[r2SCAN+rVV10] Ba3GeN (C2/m): formation enthalpy = -0.6 eV per atom
[r2SCAN] Zn4NbZr (F-43m): formation enthalpy = -0.3 eV per atom
[r2SCAN] PdV3C (C2/m): formation enthalpy = -0.3 eV per atom
[r2SCAN+rVV10] LuKGeSe3 (P21/m): formation enthalpy = -1.4 eV per atom
[r2SCAN] Hf2Pd5Pt5 (C2/m): formation enthalpy = -0.7 eV per atom
[r2SCAN] MgCa2Se3 (Immm): formation enthalpy = -2.0 eV per atom
[r2SCAN] Co2SbTe3 (Pm): formation enthalpy = -0.2 eV per atom
[r2SCAN] OsSc3C4 (C2/m): formation enthalpy = -0.6 eV per atom